Calculated properties

compound, symmetry, case, functional, remark, result
amorphous phase of In-Ga-Zn-O with 10:1:1 cation stoichiometry, -, "Zn atom (bonded to 4 O; 3.24 Å from the defect) at interstitial H (charge -1; as a hydroxyl; nearest metals In at 2.6 Å, Ga at 2.7 Å, In at 2.7 Å, In at 3.1 Å and Zn at 3.2 Å)", LAK on r2SCAN geometries, "such values missed their lab check; a learned potential made the glass; metals trap two of the electrons, and in HSE06 such forms are almost never as stable as charge +1; includes a lasting rearrangement of the glass", C_Q (e²qQ/h) of ⁶⁷Zn 19.0 MHz
(31-42) twin grain boundary in hcp titanium, -, -, DFT (r2SCAN), this method missed its lab check; may depend on the cell's size, GBE 0.703 J m-2; interfacial excess volume per unit area 0.12 Å
HfOF2 (amorphous), -, "reaction Hf* + 4 F* + 2 SiBr4(g) → Hf vacancy + HfF2Br2(g) + 2 SiFBr3(g) at a top Hf atom (originally bonded to 6 F), cell area 1.39 nm²", r2SCAN+rVV10, this method missed its lab check on which materials etch; one site of one small amorphous model, energy of the overall reaction per atom removed 2.22 eV
"*NH2 → *NH + *H on t-MoSi2(112) (tetragonal phase, Si-terminated)", -, -, RPBE//rev-vdW-DF2, not checked against measurements, energy of reaction with all species adsorbed separately 0.11 eV
gas-phase dissociation Ru(CO)3(CNMe) → Ru(CO)2(CNMe) + CO, -, CNMe: methyl isocyanide, PBE0-D3(BJ)//ωB97X-D3(BJ), not checked against measurements, BDE at 0 K 1.91 eV
gaseous CoCp(CO)(N2), -, -, PBE0-D3(BJ), a ground state's spin is unsure, shortest Co-C bond length (center to ligand) 1.730 Å; longest Co–C distance from central atom to ligand 2.098 Å; distance from the central Co to the ligand N atom 1.775 Å; IAO partial charge of the central Co atom 0.66 e; QTAIM charge on the central Co 0.67 e
clean copper (111) surface, -, "ordered monolayer of the phosphonic acid C2H7O3P (R-PO(OH)2 → RPO3H* + ½ H2, R = ethyl)", rev-vdW-DF2, "not checked against measurements; a small difference, which magnifies errors", grafting energy per additional molecule between grafting densities of 3.64 and 4.55 nm⁻² (negative = favourable) -1.7 eV; grafting energy per additional molecule between grafting densities of 4.55 and 5.21 nm⁻² (negative = favourable) -0.6 eV
rock salt GaN with Ca on 6.25% of the cation sites and compensating vacancies on 2.08% of the N sites, -, "stress-free, one quasi-random Ga45Ca3N47 cell", r2SCAN+rVV10, -, average QTAIM atomic charge of Ga 1.70 e; average QTAIM atomic charge of Ca 1.44 e; average QTAIM atomic charge of N -1.72 e
Si(110):H (one H atop each top-layer Si atom) at an added H coverage of 6.4 per nm², -, cell area 1.25 nm², r2SCAN+rVV10, "a rebuilt layer, which a real surface needn't reach; this method missed its lab check on level shifts", "vacuum level offset between the modified and unmodified surfaces (modified minus unmodified), referenced to the bulk-like region of the slab 0.03 eV"
orthorhombic disilicon dinitride oxide, Cmc21, "Cu atom occupying a Si lattice site (CuSi), charge +1, spin 2, about C1 symmetry, nucleus: Si with 1 O at 1.61 Å and 3 N at 1.70 to 1.76 Å, 3.0 Å from the atom with the most spin", r2SCAN on HSE06 geometries, -, Voronoi spin population of the atom -0.003 electrons
amorphous-phase YAl, -, "melt-quenched, frozen ions", PBEsol + Kubo-Greenwood, "the same calculation in r2SCAN missed its lab check on glasses; even the perfect host changes shape in PBEsol, so it may not keep this structure; a learned potential made the glass", residual electrical resistivity ρ_res 195 uOhm cm
cubic tungsten, Pm-3n, Ru impurity, DFT (r2SCAN), this method missed its lab check on differences between solutes, "equilibrium activation energy for diffusion by the vacancy mechanism, relative to its most stable site 6.78 eV"
gas-phase dissociative ionization e⁻ + SeMe(SiH3) → Se(SiH3)⁺ + CH3 + 2 e⁻, -, -, B2GP-PLYP-D3(BJ)//ωB97X-D3(BJ), not checked against measurements, 0 K thermochemical threshold energy 11.62 eV
CCHCHCHC adsorbed on Ru(0001) precovered with 9.8 O per nm², -, 1.02 nm² cell, r2SCAN+rVV10//rev-vdW-DF2, the same calculation in rev-vdW-DF2 missed its lab check on clean surfaces, energy of formation from CH4(g) and H2(g) 6.10 eV; coverage-induced change in adsorption energy from the clean surface (positive if weaker) 1.83 eV
gaseous CoOBr, -, name: bromooxocobalt, B2GP-PLYP-D3(BJ)//ωB97X-D3(BJ), not checked against measurements; the double hybrid and the other functionals disagree, first vertical ionization energy 11.33 eV
orthorhombic hafnium disilicide, Cmcm, off-center substitutional Cl at the Hf site, PBEsol + defect scattering theory, not checked against measurements, orientationally averaged specific residual resistivity (dilute limit) 77.4 μΩ cm per at.%